Calculated properties

non-crystalline In–Ga–Zn oxide with [In]:[Ga]:[Zn] = 2:3:1, O atom (bonded to 2 In and 2 Ga; 3.76 Å from the defect) at interstitial H (charge -1; as H on metal; nearest metals In at 1.8 Å, In at 2.1 Å, Ga at 2.9 Å, In at 3.0 Å and Ga at 3.4 Å) | HSE06 on r2SCAN geometries (remark: such values missed their lab check; a learned potential made the glass; usually not the lowest form at this charge) | nuclear quadrupole coupling constant C_Q of ¹⁷O -1.75 MHz
an O vacancy with added 2 H near the interface of amorphous SiO2 on amorphous InGaZnO4, 3.3 Å into the amorphous InGaZnO4 from interface 1 | TASK (remark: one site in one model; the glass itself may hold the carrier; the passivant doesn't stay bonded at the defect; includes a wider rearrangement of the stack; an unsure charge correction; the same calculation in HSE06 missed its lab check) | ε(+4/+2) − E$_{VBM}$, a-InGaZnO$_4$ 1.82 eV
Cl adatom on GaN(0001) with 0.75 ML OH and 0.25 ML H$_2$O (per top-layer Ga atom), coverage 0.95 per nm² | RPBE-D3//r2SCAN+rVV10 (remark: not checked against measurements; the slab has an unscreened polarization field; the surface is metastable, as it has a lower form) | energy of adsorption, negative when adsorption is favorable -0.77 eV | adsorption energy E$_{ads}$, with ½ E(Cl$_2$) as the adsorbate reference 0.53 eV
melt-quenched amorphous InGaZnO$_4$ (quench rate 3 K/ps), O atom (bonded to 3 In; to 4 In without the defect; 3.45 Å from the defect) at interstitial H (charge -1; as a hydroxyl; nearest metals Ga at 2.3 Å, Zn at 2.5 Å, Zn at 2.6 Å, In at 3.0 Å and Zn at 3.1 Å) | r2SCAN (remark: not checked against measurements; a learned potential made the glass; it may ionize in a larger cell; metals trap two of the electrons, and in HSE06 such forms are almost never as stable as charge +1; without the cell's charged background, about 0.2 eV higher per unit of positive charge; with the core hole its sign may differ) | ΔE$_B$(O 1s, initial state) with respect to the pristine-film O average -0.09 eV | initial-state chemical shift of the O 1s XPS binding energy from the same atom's defect-free value -0.87 eV
the gas-phase oxidative addition NbCp(CO)3 + SiH4 → NbH(SiH3)Cp(CO)3 | transition-state theory with Eckart tunneling on ωB97M-V//ωB97X-D3(BJ) (remark: this method missed its lab check on rates; in ωB97M-V at 300 °C it's limited by collisions, so only an upper bound; overstated, as the saddle lies below the reactants; may be far slower at low pressure) | log10 of the high-pressure-limit rate constant (cm³ molecule⁻¹ s⁻¹) at 100 °C -9.4 | log10 of the high-pressure-limit rate constant (cm³ molecule⁻¹ s⁻¹) at 200 °C -9.3 | log10 of the high-pressure-limit rate constant (cm³ molecule⁻¹ s⁻¹) at 300 °C -9.3 | log10 of the high-pressure-limit rate constant (cm³ molecule⁻¹ s⁻¹) at 400 °C -9.3
polar orthorhombic (Pca21) ZrO$_2$ with Ca on 3.12% of the cation sites and compensating vacancies on 1.56% of the O sites, (001) film at -3% biaxial strain, one quasi-random Zr31CaO63 cell, single domain, axis 1 the long one and 3 along the polarization as counted from fluorite | LDA (remark: not checked against measurements; functionals disagree widely) | effective piezoelectric coefficient d$_{33}$,f of a clamped film along the film normal -1.84 pm/V
bixbyite In$_2$O$_3$, O self-interstitial (O$_{\mathrm{i}}$), charge +1, spin 1/2, about C1 symmetry, nucleus: In with 6 O at 2.08 to 2.26 Å, 2.18 Å from the atom with the most spin | HSE06 (remark: the isotropic part lacks core polarization) | A(¹¹⁵In) principal value (smallest in magnitude) -35.3 MHz | principal ¹¹⁵In hyperfine coupling constant of intermediate magnitude -36.7 MHz | ¹¹⁵In HFC tensor principal value of greatest magnitude -39.1 MHz
polar orthorhombic (Pca21) Hf0.5Zr0.5O2 with Ti on 12.5% of the cation sites, stress-free, one quasi-random Hf14Zr14Ti4O64 cell, uniform polarization reversal through the tetragonal structure | HSE06 on r2SCAN+rVV10 geometries (remark: not checked against measurements; the tetragonal structure is distorted) | polarization reversal barrier 43.6 meV per formula unit
Si dangling bond with two C back-bonds and one N back-bond near the nitridated SiO$_2$/4H-SiC(11$\bar{2}$0) interface, 0.6 Å into the 4H-SiC from interface 2, total charge 0, reaction: Si• + HF → Si-F + H | RPBE (remark: one path at one site in one model; not checked against measurements) | E$_a$,fwd 0.60 eV | reverse energy barrier 1.43 eV | ΔE$_{rxn}$ -0.83 eV
Mo(C$_6$H$_6$)$_2$ on α-cristobalite SiO$_2$(101) with 2.4 trimethylsiloxy and 2.4 OH groups per nm², coverage 0.61 per nm², intact | r2SCAN+rVV10 (remark: one of several forms of this termination) | net atoms-in-molecules (Bader) charge on the adsorbate 0.01 e | vacuum level shift upon adsorption -0.09 eV
diamond-cubic Ge (Fd-3m), vacancy of Ge, net spin 0 μB at charge 0 and 1 μB at charge -1 | DD-r2SCAN (remark: the spin is unsure; depends on the cell's size) | (-1/0) acceptor level above the valence band 0.21 eV | (-1/0) acceptor level below the conduction band 0.50 eV
Hf (P6$_3$/mmc), Cu hopping between interstitial positions | optB86b-vdW on r2SCAN geometries (remark: not checked against measurements; a lower path may be missing; activation energies built on it missed their lab check) | migration barrier E$_m$ (∥ [001]) 0.44 eV | E$_m$ (3D), upper bound 0.44 eV